DFT results

1. decomposition of adsorbed RuH(PF2)2(PF3) to adsorbed RuH(PF2)2 and adsorbed PF3 on the Ru(0001) surface: r²SCAN+rVV10//rev-vdW-DF2 (remark: the same calculation in rev-vdW-DF2 missed its lab check; only an estimate, as no saddle converged) transition-state energy relative to the adsorbed reactant 1.36 eV
2. amorphous SiO2 with Si-bound CH3 groups at an areal density of 4.1 nm⁻², reaction MoCl5 → MoCl4(CH3)* + Cl* (in which the surface's Si-C bond parts, with what it took from the surface in brackets), 1.45 nm² cell: HSE06-D3(BJ)//r²SCAN+rVV10 with a CCSD(T) cluster correction (remark: not checked against measurements; may include the release of crowding strain; one patch of a glass that a learned potential made; the slab may have a lower form) energy change of reaction from isolated reactants to adsorbed products -0.77 eV
3. freestanding (010)-oriented HfO2 thin film 4 cation layers thick, cut from the ferroelectric orthorhombic Pca2_1 phase, polar axis c, with 2 × (O replaced by 2 F) on each face per 26 Å² cell: HSE06 on r²SCAN+rVV10 geometries (remark: not checked against measurements) bulk energy difference ΔE, parent phase minus monoclinic (P21/c) phase 72.4 meV per cation
4. anatase TiO2 with 4 Ga for Ti and 4 Ta for Ti in 8 formula units, lowest arrangement found, stress-free: LDA (remark: the same calculation in r2SCAN+rVV10 missed its lab check; these methods wrongly put other TiO2 phases below rutile) total-energy difference (this phase minus rutile) 30.2 meV per formula unit
5. Si substitutionals on Ti sites at the (011) TB in C54 TiSi2, 0.88 solute atoms per nm², with a the shortest axis and c the longest: RPBE (remark: not checked against measurements) segregation energy from the same sort of site in bulk TiSi2 (negative if bound) at the most stable site -0.79 eV
6. the gas-phase reaction B(NCO)3 → B(NCO)2 + NCO: ωB97M-V//PBE0-D3(BJ) (remark: not checked against measurements) bond dissociation enthalpy at 298 K 553.6 kJ/mol, reaction Gibbs energy, ΔrG, at T = 298 K and p = 1 bar 502 kJ/mol, reaction Gibbs energy, ΔrG, at T = 500 K and p = 1 bar 464 kJ/mol, reaction Gibbs energy, ΔrG, at T = 700 K and p = 1 bar 427 kJ/mol
7. wurtzite-type Al0.75Sc0.25N with gallium substituted on 25% of the cation sites, stress-free, one quasi-random Al24Sc12Ga12N48 cell, uniform polarization reversal through the layered hexagonal structure: r2SCAN spontaneous polarisation along c, taken as half the switched charge 119.9 μC/cm2
8. β-ZrF4(100), reaction Zr* + 4 F* + C2H6(g) → Zr vacancy + ZrF3(C2H5)(g) + HF(g) at a top Zr atom (originally bonded to 6 F), 1.54 nm² cell: r²SCAN+rVV10 (remark: this method missed its lab check on which materials etch) energy of the overall reaction per atom removed 5.89 eV
9. H-terminated Si(111) (one H per surface Si atom), ordered monolayer of the alkyne C6H10 (Si-H* + R-C≡CH → Si-CH=CHR*, R = butyl): optB88-vdW on rev-vdW-DF2 geometries (remark: not checked against measurements; a small difference, which magnifies errors) differential reaction energy per molecule from 3.13 to 3.91 molecules/nm² (negative = favorable) -2.6 eV, differential reaction energy per molecule from 3.91 to 5.21 molecules/nm² (negative = favorable) -1.5 eV
10. an O vacancy in amorphous InGaZnO4 (cooled at 270 K/ps), 168-atom sample no. 7, Fermi level at the conduction band minimum, against ½O2: HSE06 (relaxed in HSE06) (remark: a learned potential made the glass; not checked against measurements) formation energy E^f[X^q] of the lowest-energy site, q = 0 2.52 eV
11. hexagonal ZnO (P63mc) with Y substituting for 6.25% of the Zn atoms (2.6×10²¹ cm⁻³), periodic array of neutral dopants, at the undoped r2SCAN lattice, site symmetry 3m: r2SCAN (remark: not checked against measurements) mean bond distance between the yttrium atom and its first neighbours 2.115 Å, minimum nearest-neighbour distance of Y 2.106 Å, d_max(Y–NN) 2.140 Å, off-centre displacement of yttrium 0.05 Å, average distance from the original host atom to its nearest neighbors before substitution 1.973 Å
12. amorphous multicomponent oxide with In, Ga and Zn cations in a mole ratio of 4:1:1, O atom (neighbours In at 2.11 Å (which has 5 O), In at 2.15 Å (5 O), In at 2.19 Å (6 O); 2.65 Å from the defect) at an O vacancy holding one H (charge 0; as H on metal; the missing O was bonded to 3 In and 1 Zn; nearest metals In at 1.9 Å, Ga at 1.9 Å, In at 2.5 Å, In at 3.0 Å and Zn at 3.0 Å): LAK on r²SCAN geometries (remark: a learned potential made the glass; the structure isn't a minimum in HSE06; it may ionize in a larger cell; this form is never the stable one in HSE06) local s spin magnetization inside the PAW sphere 0.004 electrons, np↑ − np↓ within the atomic PAW sphere 0.073 electrons
13. the reaction C2H4* → 2 CH2* on Mo(111): rev-vdW-DF2 dTS(C–C) of the breaking bond 2.16 Å, imaginary frequency of the transition state (magnitude, rigid slab) 384 cm-1, net QTAIM charge on the adsorbate in the transition state -1.15 e, ΔZPE‡ (forward) -0.12 eV
14. LaF3 (0001) surface, ligand transfer F* + Sn(acac)2 → acac* + SnF(acac), which hands acac to a top La atom (originally bonded to 9 F), 1.33 nm² cell: rev-vdW-DF2//r²SCAN+rVV10 (remark: not checked against measurements; the ligand ends on another atom) reaction energy from the separated reactants to the separated products -0.19 eV, desorption energy (E_des) of the gas-phase product 0.69 eV
15. the gas-phase dissociative electron attachment e⁻ + C2HCl3 → CHClCCl⁻ (as loosely held pieces) + Cl, parent molecule: trichloroethylene: B2GP-PLYP-D3(BJ)//ωB97X-D3(BJ) (remark: not checked against measurements) thermochemical threshold at 0 K 0.76 eV
16. dissociative electron attachment to gas-phase W(C2H4)(CO)4 producing W(CO)4⁻ and C2H4: ωB97M-V//ωB97X-D3(BJ) (remark: not checked against measurements) thermochemical threshold at 0 K -0.08 eV
17. the gas-phase ligand exchange Al(CH3)2Cl + AlI3 → Al(CH3)2I + AlClI2: r²SCAN-D4//ωB97X-D3(BJ) (remark: not checked against measurements) heat of reaction ΔH at 298 K 2.6 kJ/mol
18. Ta(110) with one Ta atom 4.6 Å below the surface replaced by Si: BEEF-vdW on rescaled rev-vdW-DF2 geometries (remark: the same calculation in rev-vdW-DF2 missed its lab check on pure metals) substitutional energy of Si at the Ta site (μ_Si and μ_Ta from the pure solids) -0.48 eV
19. t-ZrO2 (space group P42/nmc) with uncompensated vacancies on 3.12% of the O sublattice, clamped to the polar phase's (001) plane at 0% biaxial strain, in its own lowest orientation, Zr32O62 cell: PBEsol (remark: the same calculation in r2SCAN+rVV10 missed its lab check) mean static relative permittivity at constant strain 57.5, ε⊥ at constant strain (4-fold axis in-plane) 76.8, smallest principal static relative permittivity, strain-clamped 19.5, intermediate principal component of the static permittivity tensor (clamped) 74.6, maximum principal value of the clamped static dielectric tensor (constant strain) 78.3
20. β-Si3N4, silicon-site phosphorus complexed with an oxygen interstitial, charge 0, spin 1/2, about Cs symmetry, nucleus: P with 1 O at 1.49 Å and 3 N at 1.66 to 1.69 Å, part of the defect, 3.0 Å from the atom with the most spin: DD-PBE0 on HSE06 geometries Voronoi atomic spin population ρ -0.001 electrons
21. pair of neutral Zn and Ta atoms in vacuum, lowest electronic state found, head-on collision, by centre-of-mass energy: scalar-relativistic MP2 (remark: not checked against measurements; lacks spin-orbit coupling, which matters here) distance of closest approach at 1 eV 2.142 Å, distance of closest approach at 3 eV 1.931 Å, distance of closest approach at 10 eV 1.640 Å, distance of closest approach at 30 eV 1.367 Å, distance of closest approach at 100 eV 1.095 Å
22. polar orthorhombic (Pca21) HfO2 with Si on 6.25% of the cation sites, (001) film at -3% biaxial strain, one quasi-random Hf30Si2O64 cell, lowest unconstrained path found for polarization reversal in 32 formula units: r²SCAN+rVV10 (remark: not checked against measurements) switching barrier Eb 27.5 meV per formula unit
23. 4H-SiC (P63mc), Ge on Si's site, in its lowest form at each charge: HSE06 (remark: not checked against measurements) hydrostatic strain-induced shift in formation energy for charge state q = 0 at ΔV/V = -1.5% 66 meV, hydrostatic strain-induced shift in formation energy for charge state q = 0 at ΔV/V = +1.5% -64 meV, formation energy at -2% (001) biaxial strain relative to the unstrained crystal, q = 0 163 meV, formation energy at +2% (001) biaxial strain relative to the unstrained crystal, q = 0 -150 meV, strain-induced shift in formation energy for charge state q = 0, uniaxial stress along [100], ε = -1% 31 meV, strain-induced shift in formation energy for charge state q = 0, uniaxial stress along [100], ε = +1% -31 meV
24. Ge(001)–SiO2 interface, O atom (bonded to 1 Si at 1.60 Å and 1 Ge at 1.76 Å with an angle of 149°; 0.4 Å into the amorphous SiO2 from the interface) in a stack: r²SCAN ΔSCF on HSE06 geometries (remark: atoms' shifts narrowly missed their lab check; one small model of the interface) O 1s binding energy shift relative to the average inside the amorphous SiO2 -1.18 eV